| Crystal | Space group | Theory | Effective density of states at the valence band edge at room temperature [cm⁻³] | Energy separation to the next valence band of the same spin [eV] | Energy separation between the spin-up and spin-down valence-band maxima [eV] |
|---|---|---|---|---|---|
| C$_{14}$H$_{26}$CoO$_{20}$S$_2$ | P-1, triclinic | r2SCAN+U+rVV10 | 3.4e+20 | 0.03 | 0.00 |
| KNpH2Br8 | P-1 | r2SCAN+rVV10 | 8.3e+20 | 0.24 | 0.00 |
| Ba$_2$AmS$_6$ | P4$_2$/nmc, tetragonal | r2SCAN+rVV10 | 9.7e+19 | 0.00 | 0.17 |
| BaV2(P2O7)2 | P-1 | r2SCAN+U | 2.6e+20 | 0.10 | 1.88 |